* BaSrTi2O6 (BST50) (P4/mmm, tetragonal): PET-OMat-S (machine-learned potential) (remark: doubtful: the cells may differ in a second way, such as a distortion that only some of them made, so their differences needn't come from the stated change) ΔE relative to the Amm2 configuration 9.505 meV/atom
* BAl3As4 (Amm2, orthorhombic), Pm site ordering: GFN1-xTB (tight binding) ΔE relative to the Amm2 configuration 0.000 meV/atom
* KLaTi2O6 (Fm-3m, cubic): DFT (PBEsol) ΔE relative to the Amm2 configuration 54.71 meV/atom
* Hf3SnO8 (C2/c, monoclinic): r2SCANh (remark: doubtful: it includes the strain energy of another functional's geometry) ΔE relative to the Amm2 configuration -5.187 meV/atom
* HfZrRe2Si2 (P-62m, hexagonal): r2SCAN meta-GGA (remark: doubtful: it includes the strain energy of another functional's geometry) ΔE relative to the Amm2 configuration -0.886 meV/atom
* ordered Hf0.25Zr0.75O2 (C2/c, monoclinic): DFT (PBEsol) (remark: doubtful: it includes the strain energy of another functional's geometry) ΔE relative to the Amm2 configuration 0.047 meV/atom
* BaSrZr2O6 (Fm-3m, cubic): HSEsol (remark: doubtful: it includes the strain energy of another functional's geometry) ΔE relative to the Amm2 configuration 3.404 meV/atom
* In2Ga2P3Sb (Cmm2, orthorhombic), Imm2 site ordering: DFT (PBEsol) ΔE relative to the Amm2 configuration -2.478 meV/atom